{"compound": "NiAu2", "space_group": "Cmmm", "system": "Amm2 configuration", "method": "EAM (force field)", "remark": "doubtful: it relaxed to a cell whose proportions differ from the given one's by over 8%", "energy relative to the I4/mmm order [meV/atom]": 5.112}
{"compound": "Fe5CoRh2", "space_group": "P4_2/mmc", "method": "HSE06 hybrid DFT", "remark": "doubtful: it includes the strain energy of another functional's geometry", "energy relative to the I4/mmm order [meV/atom]": -4.943}
{"compound": "Nb6MoPd", "space_group": "Cmmm", "method": "rev-vdW-DF2", "remark": "doubtful: it includes the strain energy of another functional's geometry", "energy relative to the I4/mmm order [meV/atom]": -28.09}
{"compound": "Ti6CuRhPt4", "space_group": "Pmmm", "method": "HSE06 hybrid DFT", "remark": "doubtful: it includes the strain energy of another functional's geometry", "energy relative to the I4/mmm order [meV/atom]": -9.506}
{"compound": "Sc4SiSe2S", "space_group": "Cmmm", "method": "PET-MAD-S 1.6 (machine-learned potential)", "energy relative to the I4/mmm order [meV/atom]": 8.595}
{"compound": "NbW2Al", "space_group": "P4/mmm", "system": "P4/mmm order with 67% unlike pairs", "method": "HSE06 hybrid DFT", "remark": "doubtful: it includes the strain energy of another functional's geometry", "energy relative to the I4/mmm order [meV/atom]": -90.46}
{"compound": "Ca4BiTe2Br", "space_group": "Cccm", "method": "vdW-DF-cx", "remark": "doubtful: it includes the strain energy of another functional's geometry", "energy relative to the I4/mmm order [meV/atom]": 17.14}
{"compound": "MoRu4Al3", "space_group": "Cmmm", "system": "ordering with Cmmm symmetry, 33% of pairs unlike", "method": "SCAN+rVV10", "remark": "doubtful: it includes the strain energy of another functional's geometry", "energy relative to the I4/mmm order [meV/atom]": 16.19}
{"compound": "Ti2Ag", "space_group": "Cmmm", "method": "r2SCAN meta-GGA", "remark": "doubtful: it includes the strain energy of another functional's geometry", "energy relative to the I4/mmm order [meV/atom]": 119.5}
{"compound": "Mg2Sc2Pd3Pt9", "space_group": "Fmm2", "method": "BEEF-vdW", "remark": "doubtful: it includes the strain energy of another functional's geometry", "energy relative to the I4/mmm order [meV/atom]": 0.629}
{"compound": "PtRhNiAl3", "space_group": "P4mm", "method": "HSE06 hybrid DFT", "remark": "doubtful: it includes the strain energy of another functional's geometry", "energy relative to the I4/mmm order [meV/atom]": 5.481}
{"compound": "La4Bi3Te", "space_group": "P2/c", "method": "r2SCAN+SOC", "remark": "doubtful: it includes the strain energy of another functional's geometry", "energy relative to the I4/mmm order [meV/atom]": 1.271}